DFT results

Task: estimate the r2SCAN+rVV10 result for the MoO₂Cl₂ adsorption complex on clean Ni(111) (molecular adsorption, coverage 1.20 nm⁻²) (remark: this method missed its lab check; at best metastable, as a reacted form is lower in r2SCAN+rVV10).
Answer: Ead (negative values indicate attraction to the surface) -2.45 eV

Task: estimate the RPBE//rev-vdW-DF2 result for the CH₃CH(CH₃)NC(CH₃)NC(CH₃)CH₃ adsorbate on the Co/Si-terminated CoSi(100) facet (remark: the same calculation in rev-vdW-DF2 missed its lab check).
Answer: adsorption energy, with more negative values meaning stronger binding -0.62 eV and E_f [CH₄(g)/NH₃(g)/H₂(g) reference] 8.70 eV